Calculated properties

formula  space group  system  functional  remark  result
PtAl2  #225  Pt vacancy  PBEsol + transition-state theory with r2SCAN vibrations  the same calculation in r2SCAN missed its lab check on diffusion in compounds; a lower path may exist  log10(D_defect / cm² s⁻¹) at 300 °C -24.8
atomic Si(ads) on the Si-terminated (211) plane of CuAl2-type Ta2Si  -  ideal cut  RPBE + transition-state theory with r2SCAN vibrations  the same calculation in r2SCAN missed its lab check on pure metals' adatoms; another, rearranged cut of this plane is lower; this ideal face wouldn't be stable in equilibrium  log10 of the surface-defect hopping diffusivity in cm²/s at 300 °C, transverse to [-111] -17.2